First-principles data

- Pd1 Pt1 Si2 (#26), neutral missing Pt atom (VPt), (001) biaxial strain ε = -2% (indexed on the ordered crystal's axes), 32 atoms per cell: PBE density of states within about 0.4 eV of the Fermi energy 0.248 states/eV per atom
- Ge3 Se4 Sn1 (#6): LDA calculated band gap 0.54 eV
- Nb1 Si4 W1 (#65): MACE-MPA-0 (machine-learned potential) volume 13.9 Å³ per atom
- Mg2 Sc1 (#194), neutral missing Mg atom (VMg), supercell of 24 atoms, under magnesium-rich conditions: MACE-MPA-0 (machine-learned potential) E$_{f}$ 1.14 eV
- Hf3ZrO8 (I-42m), Y substituting for Hf (site 2 of 2), 1 in 12: PBE (remark: doubtful: the moment doesn't fit the electron count, so bands are partly filled on this k-mesh) cell spin magnetic moment 0.858 μB, max. atomic spin moment m$_{s}$ 0.042 μB
- Mo2 W3(110) surface (#12), 8.4 Å thick film: PBEsol surface energy per unit area 3.60 J/m2
- wurtzite SnC: PBE volume 16.4 Å³ per atom
- As5 Ga3 In2 (#8), substitutional Pb impurity at the In site (PbIn) (site 2 of 2), site fraction 1/6: PBEsol a-axis length 7.191 Å, length of lattice vector b 4.140 Å, lattice constant c 17.13 Å, ⟨d⟩ from the doped site to its 4 NNs 2.715 Å, ΔV$_{atom}$/V$_{atom}$ 1.514 %
- CuGaW2O8 (P2), N substituting for O (site 4 of 4), 1 in 16: PBEsol cell spin magnetic moment 1 μB, max. atomic spin moment m$_{s}$ 0.383 μB
- Ba1 O6 Sr1 Ti2 (#225): rigid-ion Morse (force field) volume 12.5 Å³ per atom
- Pt1 Ru3(100) surface (#44), 5.4 Å thick film: r²SCAN average nearest-neighbor distance ⟨d$_{NN}$⟩ 2.512 Å, distance between the top and bottom atomic planes of the slab 4.220 Å, minimum distance between any two atoms 2.465 Å
- K4PtPd (R-3m), (11-20) surface, 8.0 Å film: PBEsol surface energy per unit area 0.25 J/m2
- Bi2 S3 Sb2 Te3, substitutional Ge impurity at the Sb site (GeSb) (site 1 of 2) in a sheet, site fraction 1/4: PBE electron work function 5.32 eV
- wurtzite AlN, neutral missing Al atom (VAl), supercell of 36 atoms: optB88-vdW max. atomic spin moment m$_{s}$ 0.619 μB
- C14 Laves phase KAu$_{2}$ (#194): PBEsol density of states within about 0.4 eV of the Fermi energy 0.248 states/eV per atom
- Mg1 O2 Sn1 (#11), neutral interstitial Sn (Sn$_{i}$), supercell of 32 atoms: PBEsol displacement d$_{max}$ of the most displaced host atom 1.754 Å